{"compound": "FeGe", "space_group": "P63/mmc", "method": "DFT-r2SCAN", "density [g/cm³]": 7.35, "cohesive energy [eV/atom]": 4.28, "states at Fermi level [per eV per atom]": 0.314}
{"compound": "KHf6N8", "space_group": "P2/m", "method": "DFT-r2SCAN", "bulk modulus [GPa]": 112}
{"compound": "Ca15ZnO16", "space_group": "F-43m", "method": "r2SCAN0", "density [g/cm³]": 3.88, "energy above competing phases [meV/atom]": 480}
{"compound": "La4Mn3O12", "space_group": "Cmce", "method": "DFT-r2SCAN", "volume [Å³ per atom]": 12}
{"compound": "Mn2Os3Si", "space_group": "Cmcm", "system": "(010)-oriented surface", "method": "DFT-r2SCAN", "work function [eV]": 4.8}
{"compound": "MnSb2O6", "space_group": "P42/mnm", "method": "DFT-r2SCAN", "shear modulus [GPa]": 89, "Young's modulus [GPa]": 232}
{"compound": "NiAlGe", "space_group": "F-43m", "method": "DFT-PBEsol", "volume [Å³ per atom]": 15}
{"compound": "NaLi2Sb", "space_group": "Fm-3m", "method": "r2SCAN+rVV10", "magnetic moment [μB per atom]": 0.0}
{"compound": "Ca2Sm3Pt3", "space_group": "P63/mcm", "system": "H interstitial defect", "method": "DFT-r2SCAN", "remark": "4f moments left out", "binding energy of one added H atom [eV]": 0.86, "volume that one added H atom takes up [Å³]": -2.0, "change of the cell's net moment with one H atom added [μB]": 0.00}
{"compound": "MgNi8Zn10Ga2Ge3", "space_group": "Cm", "method": "r2SCAN+rVV10", "magnetic moment [μB per atom]": 0.0}
{"compound": "Y9RhTe8", "space_group": "R-3", "method": "r2SCAN+rVV10", "calculated band gap [eV]": 0.0}
{"compound": "Ca4HfTi3O12", "space_group": "P21/c", "system": "(001)-oriented surface", "method": "DFT-r2SCAN", "surface energy [J/m²]": 1.3}
{"compound": "Hf4Ta4GeSi8As3SeS3", "space_group": "P4mm", "method": "DFT-r2SCAN", "formation energy [eV per atom]": -0.8}
{"compound": "HgIn2Ge2Si3As4", "space_group": "Cc", "method": "DFT-r2SCAN", "magnetic moment [μB per atom]": 0.0}
{"compound": "CuInZrSe2S", "space_group": "Cmcm", "method": "r2SCAN+rVV10", "density [g/cm³]": 5.84, "energy above competing phases [meV/atom]": 37, "cohesive energy [eV/atom]": 4.57}
{"compound": "Mg2PN3", "space_group": "Cc", "system": "(110)-oriented surface", "method": "DFT-r2SCAN", "remark": "may be polar", "surface energy [J/m²]": 2.2}